First-principles data

With r2SCAN+rVV10, we obtain for amorphous Zr₀.₅₃La₀.₂₆Ta₀.₁₁Hf₀.₁O₁.₉₂₅ (remark: a learned potential made the glass) a material density of 6.376 g/cm³, a Young's modulus of 122 GPa, an average number of nearest neighbors per cation of 6.60, an average bond length of 2.224 angstrom and a per-atom formation energy of -3.65 eV atom⁻¹.
Calculations on amorphous Hf₀.₅₆Si₀.₂₉Sc₀.₁₅O₁.₉₂₅ with r2SCAN+rVV10 (remark: a learned potential made the glass) yield a material density of 6.502 g/cm³, a Young's modulus of 119 GPa, an average number of nearest neighbors per cation of 5.50, an average bond length of 2.000 angstrom and a per-atom formation energy of -3.49 eV atom⁻¹.
With r2SCAN meta-GGA, we obtain for amorphous Co₀.₇₆Sc₀.₁₃Zr₀.₁₁ (remark: a learned potential made the glass) a material density of 7.491 g/cm³, an average coordination number Z of 12.5, an average bond length of 2.677 angstrom and a per-atom formation energy of -0.0490 eV atom⁻¹.
Calculations on amorphous Al₀.₆₆Ta₀.₂₁Hf₀.₁₃O₁.₇₇₅ with r2SCAN+rVV10 (remark: a learned potential made the glass) yield a material density of 5.651 g/cm³, a Young's modulus of 153 GPa, an average number of nearest neighbors per cation of 5.22, an average bond length of 1.908 angstrom and a per-atom formation energy of -3.24 eV atom⁻¹.
With r2SCAN+rVV10, we obtain for amorphous In82Zn18 oxide (remark: a learned potential made the glass) a material density of 6.707 g/cm³, a Young's modulus of 105 GPa, an average number of nearest neighbors per cation of 5.38, an average bond length of 2.139 angstrom and a per-atom formation energy of -1.73 eV atom⁻¹.
Calculations on amorphous Hf₀.₈₄Zn₀.₁₆O₁.₈₄ with r2SCAN+rVV10 (remark: a learned potential made the glass) yield a material density of 9.167 g/cm³, a Young's modulus of 148 GPa, an average number of nearest neighbors per cation of 6.12, an average bond length of 2.096 angstrom and a per-atom formation energy of -3.48 eV atom⁻¹.
With r2SCAN+rVV10, we obtain for amorphous Si₀.₁₁Sb₀.₁₃Se₀.₇₆ (remark: a learned potential made the glass) a material density of 4.268 g/cm³, a Young's modulus of 14.9 GPa, an average coordination number Z of 2.37, an average bond length of 2.430 angstrom and a per-atom formation energy of -0.160 eV atom⁻¹.
Calculations on amorphous Si₀.₅₂Al₀.₃₇Ca₀.₁₁O₁.₇₀₅ with r2SCAN+rVV10 (remark: a learned potential made the glass) yield a material density of 2.592 g/cm³, a Young's modulus of 82.8 GPa, an average number of nearest neighbors per cation of 4.33, an average bond length of 1.808 angstrom and a per-atom formation energy of -3.10 eV atom⁻¹.
With r2SCAN+rVV10, we obtain for amorphous Ta₀.₅₄Si₀.₂₄Zr₀.₁₂Hf₀.₁O₂.₂₇ (remark: a learned potential made the glass) a material density of 6.225 g/cm³, a Young's modulus of 94.5 GPa, an average number of nearest neighbors per cation of 5.27, an average bond length of 1.929 angstrom and a per-atom formation energy of -3.13 eV atom⁻¹.
Calculations on amorphous Si₀.₆₁Mg₀.₃₉O₁.₆₁ with a learned potential yield a mass density ρ_m of 2.510 g/cm³, a number density (ρ_N) of 75.35 atoms/nm³ and a coordination number averaged over all cations of 4.274.
Calculations on amorphous silicon zirconium lanthanum oxynitride (Zr/(Si+Zr+La) = 0.19, La/(Si+Zr+La) = 0.15, N/(N+O) = 0.59) with r2SCAN+rVV10 (remark: a learned potential made the glass) yield a material density of 4.077 g/cm³, a Young's modulus of 131 GPa, an average number of nearest neighbors per cation of 4.80, an average bond length of 2.005 angstrom and a per-atom formation energy of -2.05 eV atom⁻¹.
Calculations on amorphous Ga₀.₁₆Ge₀.₄₅Se₀.₃₉ with r2SCAN+rVV10 (remark: a learned potential made the glass) yield a material density of 4.960 g/cm³, a Young's modulus of 49.5 GPa, an average coordination number Z of 3.40, an average bond length of 2.474 angstrom and a per-atom formation energy of -0.183 eV atom⁻¹.
With a learned potential, we obtain for amorphous Ge₀.₂₁Si₀.₀₆As₀.₂₇Te₀.₄₆ a mass density ρ_m of 5.000 g/cm³, a number density (ρ_N) of 31.41 atoms/nm³ and a MCN of 2.872.
Calculations on amorphous Si₀.₆₇Ba₀.₂₈Al₀.₀₅O₁.₆₉₅ with r2SCAN+rVV10 (remark: a learned potential made the glass) yield a material density of 3.451 g/cm³, a Young's modulus of 58.2 GPa, an average number of nearest neighbors per cation of 5.02, an average bond length of 2.141 angstrom and a per-atom formation energy of -3.11 eV atom⁻¹.
Calculations on amorphous Co₀.₇₁Ta₀.₂Zr₀.₀₉ with r2SCAN meta-GGA (remark: a learned potential made the glass) yield a material density of 10.86 g/cm³, an average coordination number Z of 12.3, an average bond length of 2.652 angstrom and a per-atom formation energy of 0.0196 eV atom⁻¹.
Calculations on amorphous Si₀.₃Sn₀.₂₇Ga₀.₂₃In₀.₂O₁.₇₈₅ with r2SCAN+rVV10 (remark: a learned potential made the glass) yield a material density of 5.099 g/cm³, a Young's modulus of 91.0 GPa, an average number of nearest neighbors per cation of 4.97, an average bond length of 1.945 angstrom and a per-atom formation energy of -2.16 eV atom⁻¹.
Calculations on amorphous Hf₀.₄₉Zr₀.₃₄Te₀.₁₇O₂ with r2SCAN+rVV10 (remark: a learned potential made the glass) yield a material density of 7.303 g/cm³, a Young's modulus of 121 GPa, an average number of nearest neighbors per cation of 6.01, an average bond length of 2.101 angstrom and a per-atom formation energy of -3.24 eV atom⁻¹.
Calculations on amorphous Bi₀.₆₅W₀.₃₅O₂.₀₂₅ with r2SCAN+rVV10 (remark: a learned potential made the glass) yield a material density of 7.457 g/cm³, a Young's modulus of 38.1 GPa, an average number of nearest neighbors per cation of 5.47, an average bond length of 2.169 angstrom and a per-atom formation energy of -1.79 eV atom⁻¹.
Calculations on amorphous Fe₀.₆₃Ta₀.₁₈Si₀.₁₉ with r2SCAN meta-GGA (remark: a learned potential made the glass) yield a material density of 9.402 g/cm³, an average coordination number Z of 12.5, an average bond length of 2.640 angstrom and a per-atom formation energy of -0.0619 eV atom⁻¹.
With r2SCAN+rVV10, we obtain for amorphous aluminum magnesium yttrium oxynitride (Mg/(Al+Mg+Y) = 0.29, Y/(Al+Mg+Y) = 0.2, N/(N+O) = 0.23) (remark: a learned potential made the glass) a material density of 3.521 g/cm³, a Young's modulus of 134 GPa, an average number of nearest neighbors per cation of 4.62, an average bond length of 2.013 angstrom and a per-atom formation energy of -2.78 eV atom⁻¹.
Calculations on a-CoWB (atomic ratio Co:W:B = 71:14:15) with r2SCAN meta-GGA (remark: a learned potential made the glass) yield a material density of 10.73 g/cm³, an average coordination number Z of 12.3, an average bond length of 2.480 angstrom and a per-atom formation energy of 0.111 eV atom⁻¹.
With r2SCAN+rVV10, we obtain for amorphous Sn₀.₅₁In₀.₂₃Si₀.₁₈Al₀.₀₈O₁.₈₄₅ (remark: a learned potential made the glass) a material density of 5.816 g/cm³, a Young's modulus of 121 GPa, an average number of nearest neighbors per cation of 5.46, an average bond length of 2.017 angstrom and a per-atom formation energy of -2.07 eV atom⁻¹.
Calculations on amorphous As₀.₄₁Se₀.₄₆S₀.₁₃ with r2SCAN+rVV10 (remark: a learned potential made the glass) yield a material density of 4.166 g/cm³, a Young's modulus of 14.8 GPa, an average coordination number Z of 2.42, an average bond length of 2.398 angstrom and a per-atom formation energy of -0.0447 eV atom⁻¹.
Calculations on amorphous In73Mg17Sn10 oxide with r2SCAN+rVV10 (remark: a learned potential made the glass) yield a material density of 6.398 g/cm³, a Young's modulus of 115 GPa, an average number of nearest neighbors per cation of 5.54, an average bond length of 2.133 angstrom and a per-atom formation energy of -1.93 eV atom⁻¹.
Calculations on amorphous As₀.₂₂Sb₀.₂₁Te₀.₃₄Se₀.₂₃ with r2SCAN+rVV10 (remark: a learned potential made the glass) yield a material density of 5.393 g/cm³, a Young's modulus of 20.1 GPa, an average coordination number Z of 2.57, an average bond length of 2.692 angstrom and a per-atom formation energy of -0.0107 eV atom⁻¹.
With a learned potential, we obtain for amorphous magnesium silicon oxynitride (Si/(Mg+Si) = 0.5, N/(N+O) = 0.36) a mass density ρ_m of 2.807 g/cm³, a number density (ρ_N) of 84.16 atoms/nm³ and a coordination number averaged over all cations of 4.393.
Calculations on amorphous silicon strontium oxynitride (Sr/(Si+Sr) = 0.32, N/(N+O) = 0.26) with r2SCAN+rVV10 (remark: a learned potential made the glass) yield a material density of 3.327 g/cm³, a Young's modulus of 85.9 GPa, an average number of nearest neighbors per cation of 4.91, an average bond length of 2.099 angstrom and a per-atom formation energy of -2.60 eV atom⁻¹.
With r2SCAN+rVV10, we obtain for amorphous Hf₀.₆₅Si₀.₁₈Nb₀.₁₇O₂.₀₈₅ (remark: a learned potential made the glass) a material density of 7.338 g/cm³, a Young's modulus of 127 GPa, an average number of nearest neighbors per cation of 5.88, an average bond length of 2.029 angstrom and a per-atom formation energy of -3.41 eV atom⁻¹.
Calculations on amorphous Fe₀.₇₁Y₀.₀₉Si₀.₀₉B₀.₁₁ with r2SCAN meta-GGA (remark: a learned potential made the glass) yield a material density of 6.616 g/cm³, an average coordination number Z of 11.8, an average bond length of 2.605 angstrom and a per-atom formation energy of -0.0131 eV atom⁻¹.
Calculations on amorphous Sb₀.₄₁Se₀.₅₉ with r2SCAN+rVV10 (remark: a learned potential made the glass) yield a material density of 5.229 g/cm³, a Young's modulus of 19.9 GPa, an average coordination number Z of 2.51, an average bond length of 2.648 angstrom and a per-atom formation energy of -0.189 eV atom⁻¹.
Calculations on amorphous Fe₀.₇₄B₀.₂₆ with r2SCAN meta-GGA (remark: a learned potential made the glass) yield a material density of 7.238 g/cm³, an average coordination number Z of 12.1, an average bond length of 2.437 angstrom and a per-atom formation energy of -0.0106 eV atom⁻¹.
Calculations on amorphous Ta75Hf10Zr8Ti7 oxide with r2SCAN+rVV10 (remark: a learned potential made the glass) yield a material density of 7.363 g/cm³, a Young's modulus of 91.4 GPa, an average number of nearest neighbors per cation of 5.73, an average bond length of 1.988 angstrom and a per-atom formation energy of -3.15 eV atom⁻¹.